Formula	Symmetry	Theory	Energy above the convex hull [meV atom⁻¹]	E_coh [eV/atom]	Mass density [g/cc]
rhombohedral K₃RbCs₄Cl₈	R3̄m, #166	r2SCAN+rVV10	31	3.36	2.92